Computed values

Task: estimate the ωB97X-D3(BJ) result for gaseous IrCp(C2Me2)⁺ (doublet, cation of: (2-butyne)(cyclopentadienyl)iridium).
Answer: shortest central atom–ligand distance d(Ir–C) 1.961 Å, largest Ir–C separation between centre and ligand 2.254 Å and C2Me2-Ir-Cp angle 157 degrees

Task: estimate the B2GP-PLYP-D3(BJ)//ωB97X-D3(BJ) result for the gas-phase dissociative ionization e⁻ + SiF4(thf) → SiF4⁺ + THF + 2 e⁻ (thf: tetrahydrofuran) (remark: not checked against measurements).
Answer: 0 K thermochemical limit for the reaction 15.60 eV

Q: What does r²SCAN+rVV10 give for zirconium-alloyed rutile TiO2 containing 1 Zr in place of Ti per 8 formula units ((001) epilayer with 0% strain along both in-plane directions, space group C2/m, axes as in undistorted rutile, ordered a ≤ b) (remark: not checked against measurements)?
A: The a is 4.626 Å, the cell length b is 4.626 Å, the c is 2.992 Å, the V/Z is 32.01 Å³ and the maximum lattice angle deviation from 90° is 0.7 °.

Q: What does HSE06 on r²SCAN geometries give for an O atom (bonded to 1 In, 1 Ga and 1 Zn; 3.12 Å from the defect) at an O vacancy holding one H (charge -1; as H on metal; the missing O was bonded to 1 In and 2 Zn; nearest metals In at 1.7 Å, Zn at 1.8 Å, Zn at 1.9 Å, Zn at 2.5 Å and Zn at 3.2 Å) in a-InGaZnO4 at a low density of 5.24 g/cm³ (remark: such values missed their lab check; a learned potential made the glass; metals trap two of the electrons, and in HSE06 such forms are almost never as stable as charge +1)?
A: The C_Q(¹⁷O) is 4.93 MHz.

Task: estimate the r²SCAN+rVV10 result for antipolar orthorhombic (Pbca) Hf0.5Zr0.5O2 doped with 6.25 cat.% Ti (ε_xx = ε_yy = -2% referred to the polar phase's (001) plane, this phase's own lowest-energy orientation, one SQS realization, Hf15Zr15Ti2O64).
Answer: CN_eff(Ti) 6.3, average first-shell bond length of Ti 2.041 Å, CN_eff(Hf) 6.8, average first-shell bond length of Hf 2.134 Å, CN_eff(Zr) 6.8 and average first-shell bond length of Zr 2.146 Å

Q: What does scalar-relativistic r²SCAN give for an isolated neutral C–Cu atom pair (most stable electronic state found within the spin-unrestricted approach)?
A: The excess of α over β electrons at an interatomic distance of 0.4 Å is 1, the excess of α over β electrons at an interatomic distance of 0.45 Å is 1, the excess of α over β electrons at an interatomic distance of 0.5 Å is 3, the excess of α over β electrons at an interatomic distance of 0.6 Å is 3, the excess of α over β electrons at an interatomic distance of 0.7 Å is 3 and the excess of α over β electrons at an interatomic distance of 0.8 Å is 3.

Task: estimate the RPBE//r²SCAN+rVV10 result for the reaction GeH4(g) + H* → GeH3* + H2(g) (exchange with a surface group; the molecule's H atom bonds to the surface group's H atom, and the rest of the molecule stays on the surface) at a surface N adatom on 2×2-reconstructed GaN(0001) surface with N adatoms and H coverage (A = 1.05 nm² per surface cell) (remark: not checked against measurements).
Answer: adsorption energy of the reactant before it reacts (negative values mean binding) 0.25 eV, E(separated products) − E(separated reactants) 0.29 eV, ΔE_rxn from the separated reactants to the adsorbed products, prior to desorption 0.33 eV and product desorption energy -0.03 eV

Task: estimate the DFT-r2SCAN result for a Ga atom (neighbours O at 1.87, 1.90, 1.91 and 2.18 Å; H at 1.63 Å; nearest metal Zn at 2.98 Å; 1.63 Å from the defect) at an O vacancy holding one H (charge -1; as H on metal; the missing O was bonded to 3 In and 1 Ga; nearest metals Ga at 1.7 Å, In at 2.4 Å, In at 2.6 Å, In at 2.9 Å and In at 3.4 Å) in amorphous indium gallium zinc oxide with an atomic ratio of In:Ga:Zn = 3:1:1 (remark: not checked against measurements; a learned potential made the glass; it may ionize in a larger cell; metals trap two of the electrons, and in HSE06 such forms are almost never as stable as charge +1; includes a lasting rearrangement of the glass; without the cell's charged background, about 0.2 eV higher per unit of positive charge; with the core hole its sign may differ).
Answer: ΔE_B(Ga 1s, initial state) with respect to the pristine-film Ga average 0.06 eV and defect-induced initial-state shift in the Ga 1s binding energy of the same atom -0.01 eV

Q: What does r²SCAN+rVV10 give for wurtzite AlN with Mg on 25% of the cation sites and Ta on 12.5% of the cation sites ((0001) film at -3% biaxial strain, one quasi-random Al30Mg12Ta6N48 cell, single domain) (remark: not checked against measurements)?
A: The stiffness coefficient C11 is 343 GPa, the stiffness coefficient C12 is 160 GPa, the stiffness coefficient C13 is 115 GPa, the stiffness coefficient C33 is 313 GPa and the stiffness coefficient C44 is 77 GPa.

Task: estimate the scalar-relativistic PBE0 result for an isolated pair of neutral Li and Ba atoms (lowest electronic state found, relative to the separate atoms) (remark: not checked against measurements).
Answer: E_int at R = 1.4 Å 12.12 eV, E_int at R = 1.5 Å 8.634 eV, E_int at R = 1.6 Å 6.200 eV, E_int at R = 1.8 Å 3.348 eV, E_int at R = 2 Å 1.972 eV and E_int at R = 2.2 Å 1.272 eV

Task: estimate the r²SCAN+rVV10 result for the reaction 1/2 F2(g) → F(surface) on initially clean Al(111) after adsorption of 21.8 F atoms per nm² (surface area of 0.83 nm² per cell) (remark: this method missed its lab check; a rebuilt layer, which a real surface needn't reach).
Answer: mean differential reaction energy over the range from zero to this coverage -4.82 eV and average ΔE of reaction over the coverage range from 14.5 per nm² to the present coverage -5.00 eV

Q: What does harmonic transition-state theory on optB88-vdW//rev-vdW-DF2 give for the reaction ring-C6* → chain-C6* on Al-terminated γ-TiAl(110) (chain-C6: a chain of bare carbon atoms, ring-C6: a ring of bare carbon atoms) (remark: the same calculation in rev-vdW-DF2 missed its lab check on barriers; the surface itself rearranges)?
A: The 200 °C forward rate constant, log10(k/s⁻¹) is 8.5, the 300 °C forward rate constant, log10(k/s⁻¹) is 9.4, the 400 °C forward rate constant, log10(k/s⁻¹) is 10.0 and the log10 k_r (s⁻¹) for the reverse reaction at 300 °C is -7.5.

Q: What does RPBE//rev-vdW-DF2 give for SiH3N(CH3)2 adsorbed on Si-terminated IrSi(011) (axes b < a < c) precovered with 3.8 PF3 per nm² (in-plane cell area 1.57 nm²) (remark: the same calculation in rev-vdW-DF2 missed its lab check on clean surfaces; a pose with a barely broken bond is lower; an adsorbed state may be short-lived; it may split as it lands)?
A: The adsorption energy penalty vs. the clean surface (positive = weaker binding) is 1.36 eV.

Task: estimate the LC-ωPBE-D3(BJ)/SMD//B3LYP-D4 result for Si–N bond cleavage by aqueous OH⁻ in the silicon nitride cluster model Si(OH)3-NH2 (3 additional explicit water molecules, 1 M etchant, associative mechanism) (remark: this method missed its lab check).
Answer: relative Gibbs energy of intermediate 3 (adduct, 25 °C, separated reactants = 0) -6.2 kJ mol⁻¹, fourth transition-state free energy with respect to infinitely separated reactants (silicon–nitrogen bond cleavage, 25 °C) -0.1 kJ mol⁻¹ and G_rel of the product complex (25 °C, reference: infinitely separated reactants) -44.0 kJ mol⁻¹

Q: What does LAK + defect scattering theory give for Al on Lu's site in Al2Lu (Fd-3m) (remark: not checked against measurements)?
A: The residual resistivity per atomic percent in the dilute limit is 19.8 μΩ cm per at.%.

Task: estimate the PBE0-D3(BJ) on r²SCAN+rVV10 geometries result for one Kr atom in amorphous SiO2 (at one cell's lowest site, centred 3.26 Å from the nearest atom of the undisturbed glass, closest contact Kr to O 3.30 Å) (remark: not checked against measurements; a learned potential made the glass).
Answer: E_sol (vs. free gas, < 0 if bound) -0.31 eV

Task: estimate the CCSD(T)//ωB97X-D3(BJ) result for dissociative electron attachment to gas-phase Sn(SiH3)2 forming SiH3⁻ and Sn(SiH3) (remark: not checked against measurements).
Answer: 0 K thermochemical limit for the reaction 0.82 eV

Task: estimate the rev-vdW-DF2 result for cleavage of adsorbed cyclo[CH(SiCl2)CHCHCHCH] into adsorbed cyclopentadienyl and adsorbed SiCl2 on the mixed Co/Si-terminated CoSi2(110) surface (remark: not checked against measurements).
Answer: reaction energy with each species adsorbed separately 0.34 eV

Q: What does RPBE give for one adsorbed Al atom on an Ir(111) substrate (remark: the same calculation in r2SCAN+rVV10 missed its lab check on barriers)?
A: The adatom migration barrier for hopping in the most favourable direction is 0.226 eV.

Task: estimate the ωB97M-V//PBE0-D3(BJ) result for the gas-phase reaction Al(CH3CH(CH2)CH3)2(CH3) → Al(CH3CH(CH2)CH3)(CH3) + CH3CH(CH2)CH3 (remark: not checked against measurements).
Answer: reaction enthalpy at 298 K 340.4 kJ mol⁻¹

Task: estimate the RPBE//PBE0-D3(BJ) result for the gas-phase reaction Al(CH3CH(CH2)CH3)F2 → Al(CH3)F2 + CH3CHCH2 (remark: the same calculation in ωB97M-V missed its lab check).
Answer: reaction enthalpy at 298 K 40.0 kJ mol⁻¹

Q: What does DD-PBE0 on HSE06 geometries give for the Vac_Si defect in zincblende SiGe (an ordered alloy, charge +1, spin 1/2, about C3v symmetry, nucleus: Si with 4 Ge at 2.40 to 2.43 Å, 5.95 Å from the atom with the most spin, mean of 3 alike) (remark: sensitive to the k-mesh)?
A: The spin density integrated over the atom's Voronoi cell is 0.022 electrons.

Task: estimate the r²SCAN+rVV10 result for La impurity replacing Hf at the 180° DW on (010) in the polar o-phase (Pca2_1) of Hf0.5Zr0.5O2 (with the tetragonal pattern kept and the polar layers in register, cations ordered in planes that alternate along c, at -2% biaxial strain across the polar axis, charge -1, defect at (0, 0, 0) of the non-polar parent's cell, one defect per 53 Å² of wall) (remark: not checked against measurements; the periodic cell distorts the wall's potential step; a lower state, in which the wall leaves or distant rows reverse, isn't counted; uncorrected for its images' field, which can attract the wall).
Answer: defect–domain-wall binding energy (positive = attractive) 0.419 eV

Q: What does transition-state theory on r²SCAN+rVV10 give for the reaction Mo(PhEt)2 → C16H19Mo* + H* (by C-H scission; Mo(PhEt)2 = bis(ethylbenzene)molybdenum) at a full inhibitor layer of aniline (bound by aniline → C6H6N* + ½ H2; 2.0 per nm²) on W(110) (clean surface) (1.48 nm² supercell, gas pressure 10 Pa) (remark: not checked against measurements; with estimated vibrations)?
A: The Arrhenius activation energy of the surface reaction starting from the adsorbed state at 250 °C is 0.01 eV, the log10 of the attempt frequency for reaction from the adsorbed state in s⁻¹ at 250 °C is 11.6, the log10 of the first-order rate constant for reaction of the adsorbed species, in s⁻¹, at 250 °C is 11.6 and the base-10 logarithm of the reverse rate coefficient in s⁻¹ at 250 °C is 7.0.

Q: What does PBEsol (partly with r²SCAN force constants) + Boltzmann transport (3- and 4-phonon and isotope scattering) give for zincblende GaP (remark: only informally compared with measurements)?
A: The 300 K lattice thermal conductivity with phonon MFPs boundary-limited to 20 nm is 8.12 W/(m K), the 300 K lattice thermal conductivity with phonon MFPs boundary-limited to 100 nm is 21.9 W/(m K) and the 300 K lattice thermal conductivity with phonon MFPs boundary-limited to 1000 nm is 56.1 W/(m K).

Q: What does DFT-HSE06 give for an O vacancy with 2 added H atoms near the amorphous Al2O3/bixbyite In2O3(001) interface (a-Al2O3 side of interface 1, d = 5.2 Å) (remark: one site in one model; the defect moves or rebonds away from this site; not checked against measurements)?
A: The binding energy (positive if bound) relative to 2 free H atoms (Fermi level at the CBM of bixbyite In2O3) is 6.07 eV.

Task: estimate the DFT-r2SCAN result for interstitial O in a non-crystalline In-Ga-Zn mixed oxide (In:Ga:Zn = 3:2:1 by moles of metal) (at a site where it rests at charge 0 as a peroxide ion, with O bonded to In at 2.15 Å, Zn at 2.17 Å, In at 2.55 Å, and O bonded to Ga at 1.88 Å, Zn at 2.19 Å) (remark: a learned potential made the glass; not checked against measurements, and a related check on crystals missed; a single hole may be bound too weakly; one site in one model).
Answer: effective Hubbard correlation energy U of the defect -0.34 eV

Task: estimate the PBE0-D3(BJ)/SMD//B3LYP-D4 result for water-induced Ge–Ge bond scission in the GeH2(OH)-GeH3 cluster model of germanium in aqueous solution (3 additional explicit water molecules, pure water, direct pathway without an adduct) (remark: this method missed its lab check; in ωB97M-V/SMD it lies below a neighboring minimum, so is no barrier from that side).
Answer: ΔG‡(TS2, H transfer) measured from the separated reactants at 25 °C 121.1 kJ mol⁻¹

Task: estimate the DFT-r2SCAN result for an O-vacancy defect with H and F added, near the a-Al2O3/a-InGaZnO4 heterointerface (a-Al2O3 side of interface 1, d = 1.2 Å) (remark: one site in one model; shallow levels aren't counted; includes a wider rearrangement of the stack).
Answer: charge state stable throughout the band gap of amorphous InGaZnO4 2 e

Q: What does r²SCAN+rVV10 give for Br on Se's site in monoclinic As2Se3 (P21/c) (on the 4e site with 2 As neighbours at a mean 2.43 Å)?
A: The Br–As nearest-neighbour bond length for charge +1 is 2.44 Å, the Δr(Br) from the lattice site, q = +1 is 0.12 Å, the Br–As nearest-neighbour bond length for charge 0 is 2.49 Å, the Δr(Br) from the lattice site, q = 0 is 0.39 Å, the Br–As nearest-neighbour bond length for charge -1 is 2.87 Å and the Δr(Br) from the lattice site, q = -1 is 1.04 Å.

Task: estimate the DFT-HSE06 result for the Na_Al defect in corundum (Al2O3) (most stable geometry for each charge state) (remark: not checked against measurements).
Answer: V_rel (q = 0) 9.7 Å³

Task: estimate the DFT-HSE06 result for the Ni_i defect in monoclinic ZrO2 (P21/c) (remark: a lower state may be missing; less sure for a partly filled d or f shell; the host's gap may be too narrow; this method missed its lab check).
Answer: (3+/2+) CTL above the VBM 0.53 eV, (3+/2+) CTL below the CBM 4.74 eV, (2+/1+) CTL above the VBM 2.81 eV, (2+/1+) CTL below the CBM 2.46 eV, (1+/0) CTL above the VBM 4.44 eV and (1+/0) CTL below the CBM 0.83 eV